One impact of a neutral 50 eV Ar atom on bromine-terminated silicon (100) in the 2×1 reconstruction (one Br at each end of every dimer) (impinging normally, impact parameters 0.93 Å (Br, 2.1 Å above the top) and 0.70 Å (Si, at the top), slab 0 K) was studied in r2SCAN molecular dynamics (remark: not checked against measurements; one trajectory, not a mean), where its kinetic energy of the scattered Ar equals 1.61 eV, its fraction of incident energy retained by the reflected Ar equals 3.2 %, its kinetic energy of the Br ejected from the front equals 5.96 eV, its exit angle of the Br ejected from the front (from the normal) equals 53 degrees, its angle of reflection θr of Ar relative to the normal equals 21 deg and its Ar scattering angle on reflection (0 = undeflected) equals 159 deg.